With LDA, we obtain for TiPdNi2Si4 [Pm] (-3% biaxial strain in the (001) plane) a density of states within about 0.2 eV of the Fermi level of 0.533 states/eV per atom, an energy relative to the unstrained cell of 12.29 meV/atom and a mean in-plane stress, positive in tension of -5.066 GPa.

With PBE, we obtain for Mn2Co4HgGe [R-3m] a formation energy of 0.04 eV per atom.

With PBE, we obtain for ScGaTa2O8 [Imm2] a volume of 11.7 Å³ per atom.

With r²SCAN+rVV10, we obtain for SnCuO2 [P4mm] a density of states within about 0.2 eV of the Fermi level of 0.330 states/eV per atom and a mean Fermi velocity of 4.027 10⁵ m/s.

With PET-OMat-S (machine-learned potential), we obtain for KCuNbN2 [P-4m2] (remark: without LO-TO splitting) a highest zone-center phonon frequency of 437 cm⁻¹.

Calculations on InGaPAs [R3m] (+2% biaxial strain in the (0001) plane, other dimensions held) with GLLB-SC yield a calculated smallest direct gap of 0.402 eV.

With PBEsol, we obtain for Si4GeC2Sn [Pm] (+4.5% biaxial strain in the (100) plane, other dimensions held) a mean distance to the nearest neighbour of 2.017 Å, a shortest distance from Sn to its first shell of neighbours of 2.253 Å and a longest distance from Sn to its first shell of neighbours of 2.253 Å.

With PBE, we obtain for TiRuNi2Si8 [Cmmm] (at 12 GPa) a density of states within about 0.4 eV of the Fermi level of 0.288 states/eV per atom.

Calculations on BaAl2PbO6 [I-42m] with MACE-MPA-0+D3(BJ) (machine-learned potential) yield a volume of 11.4 Å³ per atom.

With r²SCAN, we obtain for cubic Laves phase SrPd2 [Fd-3m] a lowest optical phonon at the zone centre (negative if imaginary) of 82.47 cm⁻¹.

Calculations on HfTi2CN2 [P3m1] with PET-OMat-S (machine-learned potential) yield a bulk modulus of 252 GPa.

With PBE, we obtain for NaLaZr2O6 [P4/mmm] a bulk modulus of 157 GPa.